DFT results

Ti4SnSiC2 in P-6m2 (+1% uniaxial strain along [11-20]) was studied in vdW-DF-cx, where its density of electronic states g(E) within roughly 0.2 eV on either side of the Fermi level equals 0.409 states/eV per atom.